Computed values

## clean Cu(111) vs. SiOCH modelled as methylated a-SiO2 with 2.8 Si-CH3/nm² and 1.4 OH/nm², initial uptake of pentakis(dimethylamido)tantalum after the inhibitor acetic acid (100 Pa; a layer with a one-molecule gap in each cell wherever it stays, which leaves SiOCH with none), precursor pressure of 10 Pa
transition-state theory on rev-vdW-DF2//r²SCAN+rVV10 (no better than guessing on published processes) results
remark: this method missed its lab check on sticking probabilities; first steps on ideal surfaces, not a film's selectivity; one patch of a glass that a learned potential made; the limits are for a further step that takes 1 s or no time; the slab may have a lower form; this approach missed its lab check on selectivity; uptake on Cu(111) is rough
minimum log10 ratio of the uptake rate on Cu(111) to that on SiOCH at 150 °C: -20.5
minimum log10 ratio of the uptake rate on Cu(111) to that on SiOCH at 250 °C: -17.7
orders of magnitude by which uptake on Cu(111) is faster than on SiOCH at 150 °C, upper limit: -19.0
orders of magnitude by which uptake on Cu(111) is faster than on SiOCH at 250 °C, upper limit: -16.4